compound, symmetry, system, method, remark, result
Ba₃Hf₂ZrO₉, #164, "Nb_Hf center, 1 of 6 replaced", r2SCAN, -, net spin moment of the cell 1 μB; largest spin moment on one atom 0.401 μB
PtTeSe₄, #12, "2D slab, 3L", EV93, -, electron affinity 4.57 eV
Na₂MgZrSe₄, #10, "Na_Zr⁰ center, 32-atom simulation cell", PBEsol, -, calculated widest gap near the Fermi level 1.242 eV; calculated gap between filled and empty levels 0.000 eV
Co2Ni3Cu2, I4mm, "neutral Cu vacancy (next to 8 Cu and 4 Ni), 35-atom cell, from the pure elements", PBEsol, -, defect formation energy 1.39 eV
Ti2Pd3, Cmcm, "(110) surface, 17.8 Å film", vdW-DF3-opt1, -, work function 4.17 eV
La₂CuZn₄Ga₃, #21, "Ag_Zn center (site 3 of 3), 1 of 12 replaced", PBEsol, -, density of states within about 0.4 eV of the Fermi level 0.458 states/eV per atom
TaPd₉Ga₂, #139, -, HSE03, -, calculated band gap 0.00 eV
SiC3O8, C2, -, SevenNet-0 (machine-learned potential), -, energy of formation -1.35 eV/atom
Ag₄CuIn₃, #156, "Va_In⁰ center (site 2 of 3), 32-atom simulation cell", HSE06, doubtful, density of states within about 0.4 eV of the Fermi level 0.226 states/eV per atom
Zr₆CI₁₂, #148, "Hᵢ⁰ center, 38-atom simulation cell", HSE06, -, largest shift of a host atom 0.246 Å
MgSn₅Te₆ (010), #12, 13.2 Å thick layer, r2SCAN, -, electron affinity 3.95 eV
HfZrRuRh (110), #216, 6.9 Å thick layer, HISS+SOC, doubtful: it includes the strain energy of another functional's geometry, surface energy 1.96 J/m2